First-principles data

r2SCAN run on amorphous In-Ga oxide (In:Ga = 1:1), Ga atom (neighbours O at 1.81, 1.82 and 1.87 Å; nearest metal Ga at 3.12 Å; 1.87 Å from the defect) at an O vacancy (charge +1; the missing O was bonded to 1 In and 2 Ga; nearest metals Ga at 1.8 Å, Ga at 1.9 Å, In at 2.3 Å, In at 3.5 Å and Ga at 3.6 Å) (remark: a learned potential made the glass; this form is never the stable one in HSE06) finished: net s spin on the atom (in its PAW sphere) = 0.028 electrons, net p spin on the atom (in its PAW sphere) = 0.048 electrons, net d spin on the atom (in its PAW sphere) = 0.014 electrons
r2SCAN run on amorphous InGaZnO4 (cooled at 270 K/ps), In atom (neighbours O at 2.02, 2.09, 2.13, 2.24, 2.30 and 2.46 Å; nearest metal Ga at 2.98 Å; 3.12 Å from the defect) at interstitial H (charge 0; as H on metal; nearest metals Zn at 1.8 Å, Ga at 2.0 Å, Zn at 2.7 Å, In at 3.1 Å and Ga at 3.1 Å) (remark: a learned potential made the glass; the structure isn't a minimum in HSE06; this form is never the stable one in HSE06) finished: net s spin on the atom (in its PAW sphere) = -0.001 electrons, net p spin on the atom (in its PAW sphere) = -0.001 electrons, net d spin on the atom (in its PAW sphere) = 0.000 electrons
LAK on r²SCAN geometries run on amorphous In-Ga-O with In:Ga = 1:2, In atom (neighbours O at 2.09, 2.10, 2.16, 2.16 and 2.19 Å; nearest metal Ga at 3.33 Å; 4.75 Å from the defect) at an O vacancy (charge +1; the missing O was bonded to 1 In and 2 Ga; nearest metals Ga at 1.8 Å, Ga at 1.9 Å, In at 2.0 Å, Ga at 3.0 Å and Ga at 3.3 Å) (remark: a learned potential made the glass; this form is never the stable one in HSE06) finished: net s spin on the atom (in its PAW sphere) = 0.002 electrons, net p spin on the atom (in its PAW sphere) = 0.001 electrons, net d spin on the atom (in its PAW sphere) = 0.000 electrons
HSE06 on r²SCAN geometries run on amorphous Ga-Zn-O with Ga:Zn = 1:5, Zn atom (neighbours O at 1.94, 1.95, 1.98 and 1.99 Å; nearest metal Ga at 3.03 Å; 4.55 Å from the defect) at an O vacancy (charge +1; the missing O was bonded to 1 Ga and 2 Zn; nearest metals Ga at 1.8 Å, Zn at 2.0 Å, Zn at 2.7 Å, Zn at 2.8 Å and Zn at 2.8 Å) (remark: a learned potential made the glass; this form is never the stable one in HSE06) finished: net s spin on the atom (in its PAW sphere) = 0.002 electrons, net p spin on the atom (in its PAW sphere) = 0.002 electrons, net d spin on the atom (in its PAW sphere) = 0.001 electrons
r2SCAN run on amorphous In-Zn oxide (In:Zn = 1:5), In atom (neighbours O at 2.06, 2.11, 2.19 and 2.19 Å; nearest metal Zn at 2.68 Å; 2.32 Å from the defect) with the most spin in its sphere at an O vacancy (charge +1; the missing O was bonded to 2 In and 2 Zn; nearest metals Zn at 2.0 Å, In at 2.3 Å, Zn at 2.5 Å, In at 2.9 Å and Zn at 3.3 Å) (remark: a learned potential made the glass; it may ionize in a larger cell; this form is never the stable one in HSE06) finished: net s spin on the atom (in its PAW sphere) = 0.057 electrons, net p spin on the atom (in its PAW sphere) = 0.027 electrons, net d spin on the atom (in its PAW sphere) = 0.010 electrons
HSE06 on r²SCAN geometries run on amorphous Ga-Zn oxide (Ga:Zn = 1:1), O atom (neighbours Ga at 1.82 Å (which has 4 O), Zn at 1.92 Å (4 O), Zn at 1.97 Å (4 O); 2.42 Å from the defect) at interstitial H (charge 0; as H on metal; nearest metals Zn at 1.8 Å, Zn at 1.9 Å, Zn at 2.2 Å, Zn at 2.6 Å and Zn at 2.8 Å) (remark: a learned potential made the glass; the structure isn't a minimum in HSE06; this form is never the stable one in HSE06) finished: net s spin on the atom (in its PAW sphere) = 0.006 electrons, net p spin on the atom (in its PAW sphere) = 0.096 electrons
r2SCAN run on amorphous Ga-Zn-O with Ga:Zn = 2:1, Ga atom (neighbours O at 1.83, 1.84 and 1.97 Å; nearest metal Zn at 2.70 Å; 1.96 Å from the defect) with the most spin in its sphere at an O vacancy (charge +1; the missing O was bonded to 3 Ga; nearest metals Ga at 1.5 Å, Ga at 2.0 Å, Ga at 2.9 Å, Zn at 3.4 Å and Ga at 3.5 Å) (remark: a learned potential made the glass; this form is never the stable one in HSE06) finished: net s spin on the atom (in its PAW sphere) = 0.057 electrons, net p spin on the atom (in its PAW sphere) = 0.089 electrons, net d spin on the atom (in its PAW sphere) = 0.012 electrons
r2SCAN run on amorphous In-Ga oxide (In:Ga = 3:1), In atom (neighbours O at 2.05, 2.13, 2.13, 2.22 and 2.29 Å; nearest metal Ga at 3.27 Å; 2.25 Å from the defect) at an O vacancy (charge +1; the missing O was bonded to 4 In; nearest metals In at 2.2 Å, In at 2.3 Å, In at 2.3 Å, In at 2.4 Å and In at 3.6 Å) (remark: a learned potential made the glass; it may ionize in a larger cell; this form is never the stable one in HSE06) finished: net s spin on the atom (in its PAW sphere) = 0.018 electrons, net p spin on the atom (in its PAW sphere) = 0.013 electrons, net d spin on the atom (in its PAW sphere) = 0.006 electrons
r2SCAN run on amorphous indium gallium zinc oxide with an atomic ratio of In:Ga:Zn = 1:3:2, Ga atom (neighbours O at 1.80, 1.85, 1.85 and 1.88 Å; nearest metal In at 3.03 Å; 2.51 Å from the defect) at interstitial H (charge 0; as H on metal; nearest metals Zn at 1.6 Å, Ga at 2.5 Å, Zn at 2.8 Å, Ga at 3.0 Å and In at 3.2 Å) (remark: a learned potential made the glass; the structure isn't a minimum in HSE06; this form is never the stable one in HSE06) finished: net s spin on the atom (in its PAW sphere) = -0.001 electrons, net p spin on the atom (in its PAW sphere) = -0.002 electrons, net d spin on the atom (in its PAW sphere) = 0.000 electrons
HSE06 on r²SCAN geometries run on amorphous Ga-Zn-O with Ga:Zn = 5:1, Ga atom (neighbours O at 1.87, 1.93, 1.97 and 2.01 Å; nearest metal Ga at 2.96 Å; 1.94 Å from the defect) with the most spin in its sphere at an O vacancy (charge +1; the missing O was bonded to 3 Ga; nearest metals Ga at 1.9 Å, Ga at 2.1 Å, Ga at 2.2 Å, Zn at 2.9 Å and Ga at 3.0 Å) (remark: a learned potential made the glass; it may ionize in a larger cell; this form is never the stable one in HSE06) finished: net s spin on the atom (in its PAW sphere) = 0.097 electrons, net p spin on the atom (in its PAW sphere) = 0.057 electrons, net d spin on the atom (in its PAW sphere) = 0.010 electrons
LAK on r²SCAN geometries run on amorphous In-Zn-O with In:Zn = 5:1, O atom (neighbours In at 2.12 Å (which has 4 O), In at 2.23 Å (4 O), In at 2.25 Å (6 O), In at 2.33 Å (6 O); 2.53 Å from the defect) at an O vacancy (charge +1; the missing O was bonded to 3 In and 1 Zn; nearest metals In at 1.7 Å, Zn at 2.4 Å, In at 2.7 Å, In at 2.9 Å and In at 2.9 Å) (remark: a learned potential made the glass; it may ionize in a larger cell; this form is never the stable one in HSE06) finished: net s spin on the atom (in its PAW sphere) = 0.007 electrons, net p spin on the atom (in its PAW sphere) = 0.049 electrons
HSE06 on r²SCAN geometries run on amorphous indium gallium zinc oxide with an atomic ratio of In:Ga:Zn = 2:1:1, Ga atom (neighbours O at 1.84, 1.88, 1.93 and 1.95 Å; nearest metal In at 2.97 Å; 1.8 Å from the defect) at an O vacancy (charge +1; the missing O was bonded to 1 In, 2 Ga and 1 Zn; nearest metals Ga at 1.8 Å, Ga at 1.9 Å, In at 2.2 Å, Zn at 2.2 Å and In at 3.7 Å) (remark: a learned potential made the glass; this form is never the stable one in HSE06) finished: net s spin on the atom (in its PAW sphere) = 0.018 electrons, net p spin on the atom (in its PAW sphere) = 0.025 electrons, net d spin on the atom (in its PAW sphere) = 0.014 electrons